Simulation summary

PET-OMAD-S (machine-learned potential) gives Cs3VTe4 (I-43m) an atomic volume of 45.2 Å3/atom.

DFT-r2SCAN gives MgGaF5 (C2/c) ((100) biaxial strain, ε = -2.4%) an atomic volume of 11.2 Å3/atom.